| crystal | case | functional | remark | ΔG°(25 °C) [kJ mol⁻¹] |
|---|---|---|---|---|
| aqueous conversion of [Ta(C2O4)(OH)4]⁻ (distorted octahedral, singlet, ligand bound by 2 carboxyl O) to [TaO(C2O4)(OH)2(H2O)]⁻ (octahedral, singlet, ligand bound by 2 carboxyl O) | balanced by liquid water; ligand, in any protonation state: oxalate | r²SCAN-D4/SMD//B3LYP-D4 with no outer waters | not checked against measurements | 6.1 |
| aqueous conversion of [SnF(H2O)3]⁺ (distorted seesaw, singlet) to [SnF(H2O)4]⁺ (square pyramidal, singlet) | balanced by liquid water | PBE0-D3(BJ)/SMD//B3LYP-D4 with no outer waters | not checked against measurements | 8.9 |
| aqueous conversion of [Ge(H2SiO4)(OH)4]²⁻ (trigonal bipyramidal, singlet, ligand bound by 1 O, protonated at O ×2) to [Ge(H3SiO4)(OH)5]²⁻ (octahedral, singlet, ligand bound by 1 O, protonated at O ×3) | balanced by liquid water; ligand, in any protonation state: silicate | ωB97M-V/SMD//B3LYP-D4 with no outer waters | not checked against measurements | 3.3 |
| aqueous conversion of [Ce(C2H4NO2)2(H2O)5]⁺ (capped square antiprismatic, doublet, ligand bound by 2 amine N and 2 carboxyl O) to [Ce(C2H4NO2)2(H2O)6]⁺ (capped square antiprismatic, doublet, ligand bound by 1 amine N and 2 carboxyl O) | balanced by liquid water; ligand, in any protonation state: glycinate | ωB97M-V/SMD//B3LYP-D4 with 12 explicit outer waters and a learned potential's vibrations | not checked against measurements; unsure by about 10 kJ/mol | 23.0 |